DFT results

Compound; Functional; Work of separation W_sep [J/m2]; Minimum interfacial distance [Å]; Φ(Tb) − Φ(TiTc) [eV]
P63/mmc Tb(0001) on Pm-3m TiTc(100); r2SCAN+rVV10; 4.00; 2.66; -0.816